Calculations on ZnIr2Sr in R-3m with r²SCAN yield an imaginary part of the interband dielectric function at 0.5 eV of 70, an imaginary part of the interband dielectric function at 0.75 eV of 66, an imaginary part of the interband dielectric function at 1 eV of 38, an imaginary part of the interband dielectric function at 1.25 eV of 17, an imaginary part of the interband dielectric function at 1.5 eV of 9.5 and an imaginary part of the interband dielectric function at 2 eV of 9.9.

Calculations on PdIrB in Fdd2 with r²SCAN yield a real dielectric function ε1(633 nm) of -0.56 and an Im(ε) at 633 nm of 18.

With r²SCAN+U, we obtain for NaMnBO3 in C2/c an electron effective mass m* of 0.51 m_0.

With r²SCAN, we obtain for SrSc2O4 in Pnma an average Bader charge of Sr of 1.56 e, an average Bader charge of Sc of 2.08 e and an average Bader charge of O of -1.43 e.

Calculations on Ce6BO6N3 in P2_1 with r²SCAN yield a magnetic moment per atom of 0.23 Bohr magnetons per atom.

Calculations on Rh12NiFe3 in P4/mmm with r²SCAN yield a ρλ along the worst axis of 13.0 ×10⁻¹⁶ Ω m² and a transport spin polarization of 12 %.

With r²SCAN, we obtain for Ba2AgGa2 in C2/m a Ga 4p orbital occupancy per atom of 2.8 and a normalized first moment of the occupied Ga 4p projected density of states about EF of -1.45 eV.

With r²SCAN, we obtain for Hf2Ru3Al in P4/mmm an absorptive part ε2 of the interband dielectric function averaged from 800 to 2500 nm of 9.9.

Calculations on thorium(IV) oxide in Pnma with r²SCAN shifted to the HSE06 gap yield an index of refraction for a-polarized light (589 nm) of 2.19, a refractive index for 589 nm light polarised parallel to the b-axis of 2.18 and an index of refraction for c-polarized light (589 nm) of 2.17. In experiments on ThO2 (Fm-3m), the refractive index is 2.2 (visible spectrum) and the refractive index is 2.17 (at 589 nm).

With r²SCAN, we obtain for ZrScY2As4 in P2/m a shear modulus G of 64.3 GPa, a Young's modulus of 157 GPa, a Poisson's ratio of 0.22, a ρ_calc of 5.70 g/cm3, a bulk modulus −V(∂P/∂V) of 95.0 GPa and an elastic anisotropy index Aᵁ of 0.55.

Calculations on MnRhTiTe4 in P1 with r²SCAN yield a magnitude of the Mn spin magnetic moment with spin-orbit coupling of 4.22 Bohr magnetons, a magnitude of the Ti spin magnetic moment with spin-orbit coupling of 0.53 Bohr magnetons and a total spin magnetic moment with spin-orbit coupling of 0.71 μB per formula unit.

Calculations on SnMnAgS4 in Imma with r²SCAN shifted to the HSE06 gap yield a long-wavelength refractive index of 3.33, a high-frequency dielectric constant of 11.1, a real part of the complex refractive index at 589 nm of 2.78, a Δn(λ → ∞) of 0.192, a Δn(589 nm) of 0.607 and a photon energy hν at the 1 per micron onset of direct absorption of 0.86 eV.